DFT results

PBE0@PBE predicts that monoclinic SnPtS$_4$ (space group C2/m) (-2% biaxial strain in the (100) plane) has a theoretical band gap of 2.08 eV.
DFT (PBEsol) predicts that trigonal C$_5$Si (space group P3m1) (+1.5% biaxial strain in the (0001) plane, other dimensions held) has a theoretical smallest valence-to-conduction band gap at the same k-point of 3.158 eV.
DFT (PBEsol) predicts that tetragonal LuCdAlC$_2$ (space group P$\bar{4}$m2) has a theoretical band gap of 0.56 eV.
DFT (PBE) gives cubic MgCd$_2$ (space group Fd$\bar{3}$m) (remark: without LO-TO splitting) a maximum zone-center phonon frequency (no LO-TO splitting) of 213 cm^-1.
SCAN gives trigonal TaW$_5$N$_6$ (space group P3m1) a density of states N(E) averaged over approximately E$_F$ ± 0.4 eV of 0.649 states/eV per atom.
DFT (r2SCAN) predicts that trigonal TaGeSi (space group P3$_2$12) (+2% biaxial strain in the (11-20) plane) has a density of states N(E) averaged over approximately E$_F$ ± 0.2 eV of 0.377 states/eV per atom.
DFT (PBE) gives trigonal PbHgS$_2$ (space group P3m1) (on the lattice of PbCdS2) a reciprocal of the direction-averaged inverse hole effective mass of 0.701 m_e.
r²SCAN+rVV10 predicts that trigonal Al$_4$N$_3$P (space group P3m1) (remark: doubtful: the cell may not be fully relaxed) has a mean atomic volume of 18.0 A^3/atom.